Computed values

Task: estimate the DFT-r2SCAN result for LiLuO₂ [I4₁/amd].
Answer: shear modulus 66 GPa and Young's modulus 165 GPa

Q: What does DFT-r2SCAN give for GdCuHg₇Zn₇Se₈S₈(311̄) surface [Cm]?
A: The surface energy is 0.34 J/m2.

Q: What does r2SCAN+rVV10 give for interstitial Ag in PbCd14Te16 [P-42m] (remark: may include the filling of a band)?
A: The binding energy of one added Ag atom is 0.49 eV.

Task: estimate the DFT-HSE06 result for bismuth ferrite [Pcca].
Answer: calculated band gap 3.41 eV